formula	space group	system	theory	remark	result
MoO2I2	C2/c	at 6 GPa	r²SCAN	-	density of states within about 0.2 eV of the Fermi energy 0.121 states/eV per atom
PdCo3Si4	R3	-	TASK	-	density of states within about 0.2 eV of the Fermi energy 0.397 states/eV per atom
Ge2Si	I4/mcm	-	LDA (VWN)	-	density of states within about 0.2 eV of the Fermi energy 0.401 states/eV per atom
Zr5Ru3	P4/mmm	-	GGA-PBEsol	-	density of states within about 0.2 eV of the Fermi energy 0.701 states/eV per atom; modulus of rigidity (Hill average) 70.99 GPa; VRH Young's modulus 185.7 GPa; stiffness matrix element C11 296.5 GPa; stiffness matrix element C12 102.8 GPa; stiffness matrix element C13 105.0 GPa
K2LaRuO6	Fm-3m	-	GGA-PBEsol	-	density of states within about 0.2 eV of the Fermi energy 0.447 states/eV per atom; modulus of rigidity (Hill average) 45.10 GPa; VRH Young's modulus 119.6 GPa; stiffness matrix element C11 244.2 GPa; stiffness matrix element C12 49.59 GPa; stiffness matrix element C44 25.39 GPa
TiP	Fm-3m	-	LDA	-	density of states within about 0.2 eV of the Fermi energy 0.668 states/eV per atom; ⟨vF⟩ 5.017 10⁵ m/s
YNiBi	P6_3/mmc	-	GGA-PBEsol	doubtful: the k-mesh, or the interpolation on it, may be too coarse	density of states within about 0.2 eV of the Fermi energy 0.420 states/eV per atom
VNi2Al3	P4/mmm	-	OFR2	-	density of states within about 0.2 eV of the Fermi energy 0.445 states/eV per atom